Computed values

## V3Co in Pm-3n, +1.6% isotropic strain within the (001) plane
GGA-PBEsol results
mean in-plane stress, positive in tension: 7.325 GPa

## Ni2Cu3 in C2/m, +2.4% biaxial strain in (001), no Poisson relaxation
GGA-PBE results
mean in-plane stress, positive in tension: 7.691 GPa

## MnO in I-4m2, +1.5% isotropic strain within the (001) plane
rigid-ion Morse (force field) results
remark: doubtful: it relaxed to a cell whose proportions differ from the given one's by over 8%
mean in-plane stress, positive in tension: -0.800 GPa

## Cu2CdHfO4 in C2/m, +3% biaxial strain in the (001) plane
GGA-PBE results
mean in-plane stress, positive in tension: 5.998 GPa

## KZnP in P63/mmc, -1% isotropic strain within the (0001) plane
GGA-PBE results
mean in-plane stress, positive in tension: -1.505 GPa

## Ta3NbN4O4 in Cm, +3% biaxial strain in (001), no Poisson relaxation
r²SCAN results
mean in-plane stress, positive in tension: 14.22 GPa

## Pd2Ni2AuIn5 in Pm, +2% isotropic strain within the (001) plane
GGA-PBEsol results
mean in-plane stress, positive in tension: 2.954 GPa

## TaNbO5 in Pm, +3% biaxial strain in the (001) plane, other dimensions held
GGA-PBEsol results
mean in-plane stress, positive in tension: 14.71 GPa